Calculations on MoRuIrO$_6$ (molybdenum ruthenium iridium oxide) (P3m1) (+0.5% biaxial strain in the (0001) plane) with PET-OMat-S (machine-learned potential) yield an E$_{strained}$ − E$_{unstrained}$ of 0.652 meV per atom and a direction-averaged in-plane stress σ$_{ip}$ (positive for tension) of 2.104 GPa.
Calculations on La$_6$MoO$_{12}$ (lanthanum molybdenum oxide) (R-3) (-0.75% biaxial strain in the (10-10) plane) with MACE-MPA-0 (machine-learned potential) yield an E$_{strained}$ − E$_{unstrained}$ of 1.038 meV per atom and a direction-averaged in-plane stress σ$_{ip}$ (positive for tension) of -1.377 GPa.
With vdW-DF-cx, we obtain for Sr2AsBr (R-3m) (+3.6% biaxial strain in the (0001) plane) an E$_{strained}$ − E$_{unstrained}$ of 15.09 meV per atom and a direction-averaged in-plane stress σ$_{ip}$ (positive for tension) of 2.041 GPa.
With Stillinger-Weber (force field), we obtain for Cd$_2$HgZnSe$_4$ (cadmium mercury zinc selenide) (Cm) (+0.8% biaxial strain in the (001) plane) an E$_{strained}$ − E$_{unstrained}$ of 1.016 meV per atom and a direction-averaged in-plane stress σ$_{ip}$ (positive for tension) of 0.767 GPa.
Calculations on gallium orthophosphate (I-4) (+1.5% uniaxial strain along [110], other dimensions held) with PBEsol+D3 (remark: doubtful: it relaxed to a cell whose proportions differ from the given one's by over 8%) yield an E$_{strained}$ − E$_{unstrained}$ of 0.384 meV per atom and a σ$_{uniaxial}$ (tensile > 0) of 0.589 GPa.
With PET-MAD-S 1.6 (machine-learned potential), we obtain for BrCl$_5$Cs$_2$Po (I4mm) (+2% biaxial strain in the (100) plane) an E$_{strained}$ − E$_{unstrained}$ of 1.875 meV per atom and a direction-averaged in-plane stress σ$_{ip}$ (positive for tension) of 0.432 GPa.
With r2SCAN+D3(BJ)-ATM, we obtain for SrCa$_3$O$_4$ (strontium calcium oxide) (Pm-3m) (+3% biaxial strain in the (001) plane, other dimensions held) an E$_{strained}$ − E$_{unstrained}$ of 20.49 meV per atom and a direction-averaged in-plane stress σ$_{ip}$ (positive for tension) of 6.877 GPa.
With GFN1-xTB (tight binding), we obtain for InGaN$_2$ (indium gallium nitride) (P3m1) (-2% uniaxial strain along [0001]) an E$_{strained}$ − E$_{unstrained}$ of 2.603 meV per atom and a σ$_{uniaxial}$ (tensile > 0) of -2.722 GPa.
Calculations on the Ni-In-Sn compound Ni$_3$InSn$_2$ (P6/mmm) (+1.5% biaxial strain in the (0001) plane) with PET-OMat-S (machine-learned potential) yield an E$_{strained}$ − E$_{unstrained}$ of 5.034 meV per atom and a direction-averaged in-plane stress σ$_{ip}$ (positive for tension) of 2.912 GPa.
Calculations on F$_2$Ga$_2$MoO$_8$W (P-4m2) (+1.6% uniaxial strain along [100], other dimensions held) with PBEsol yield an E$_{strained}$ − E$_{unstrained}$ of 2.269 meV per atom and a σ$_{uniaxial}$ (tensile > 0) of 3.411 GPa.
With PET-MAD-S 1.6 (machine-learned potential), we obtain for CV2 (P-3m1) (+1.2% uniaxial strain along [11-20]) an E$_{strained}$ − E$_{unstrained}$ of 1.741 meV per atom and a σ$_{uniaxial}$ (tensile > 0) of 4.474 GPa.
Calculations on Sr2HgO2Cl2 (C2/m) (-1% biaxial strain in the (001) plane) with PBEsol yield an E$_{strained}$ − E$_{unstrained}$ of 0.442 meV per atom and a direction-averaged in-plane stress σ$_{ip}$ (positive for tension) of -0.370 GPa.
With r2SCAN+D3(BJ), we obtain for SnWMoS$_6$ (tin tungsten molybdenum sulfide) (Cm) (+2% uniaxial strain along [010], other dimensions held) an E$_{strained}$ − E$_{unstrained}$ of 4.833 meV per atom and a σ$_{uniaxial}$ (tensile > 0) of 3.842 GPa.
Calculations on HgSe$_4$SiTl$_2$ (I-42m) (+3% biaxial strain in the (100) plane) with r2SCAN yield an E$_{strained}$ − E$_{unstrained}$ of 8.651 meV per atom and a direction-averaged in-plane stress σ$_{ip}$ (positive for tension) of 1.610 GPa.
Calculations on BaSr$_2$CaO$_4$ (barium strontium calcium oxide) (Cmmm) (-1.6% biaxial strain in the (001) plane) with PET-OMat-S (machine-learned potential) yield an E$_{strained}$ − E$_{unstrained}$ of 5.092 meV per atom and a direction-averaged in-plane stress σ$_{ip}$ (positive for tension) of -2.876 GPa.
Calculations on Mg2CdO3 (P-3m1) (+1.6% biaxial strain in the (10-10) plane, other dimensions held) with r2SCAN yield an E$_{strained}$ − E$_{unstrained}$ of 5.953 meV per atom and a direction-averaged in-plane stress σ$_{ip}$ (positive for tension) of 5.829 GPa.